[r2SCAN meta-GGA] indium aluminum nitride InAl7N8 [Cm, #8], at 600 K: median mean free path of heat-carrying phonons = 120 nm, median group velocity of heat-carrying phonons = 4.6 km s⁻¹, median τph (heat carriers) = 29 ps
[r²SCAN+SOC] calcium tin fluoride CaSnF6 [R-3, #148], holes (remark: The holes are so heavy that they may hop rather than move in bands, which the calculation assumes): peak τ-scaled power factor σS²/τ at 300 K = 12 ×10¹⁰ W/(m K² s), peak τ-scaled power factor σS²/τ at 600 K = 13 ×10¹⁰ W/(m K² s), peak τ-scaled power factor σS²/τ at 900 K = 12 ×10¹⁰ W/(m K² s)
[r2SCAN meta-GGA] Mg3WO6 [R-3]: total (electronic + ionic) dielectric constant = 19.7
[r²SCAN+U] MgNiW2O8 [P1], at 600 K: 50% thermal conductivity accumulation frequency = 58 cm-1, 90% thermal conductivity accumulation frequency = 254 cm-1
[r²SCAN+SOC] Sn3(PO4)F3 [R3, #146], holes: 900 K Seebeck coefficient when doped to 1e+18 carriers per cubic centimeter = 839 μV/K, 900 K Seebeck coefficient when doped to 1e+19 carriers per cubic centimeter = 640 μV/K, 900 K Seebeck coefficient when doped to 1e+20 carriers per cubic centimeter = 442 μV/K, 900 K Seebeck coefficient when doped to 1e+21 carriers per cubic centimeter = 242 μV/K
[r²SCAN+rVV10] ZnIn2Te2Se2 [C2], at 600 K: median mean free path of heat-carrying phonons = 31 nm, median group velocity of heat-carrying phonons = 1.6 km s⁻¹, median τph (heat carriers) = 17 ps
[r²SCAN+rVV10] spinel MgSc2Te4, at 300 K: frequency at which the normalised accumulated lattice thermal conductivity for 100 nm crystallites reaches 50% = 41 cm-1, frequency at which the normalised accumulated lattice thermal conductivity for 100 nm crystallites reaches 90% = 106 cm-1
[r2SCAN meta-GGA] HfS2 [Fd-3m], at 300 K: third-order force as a percentage of the second-order force for classical thermal displacements = 17, percentage share of four-phonon interactions in the scattering of heat-conducting phonons = 6, percentage of lattice thermal conductivity from wave-like tunnelling = 6